Simulation summary

Crystal; Space group; Case; Theory; Remark; Result
Hg2SnSiAs4; I-4; (001) biaxial strain, ε = +2%; PET-MAD-S 1.6 (machine-learned potential); without LO-TO splitting; highest zone-center phonon 353 cm-1
Al2NP; P3m1; (0001) biaxial strain, ε = -0.5%; BLYP; -; volume 15.9 Å³/atom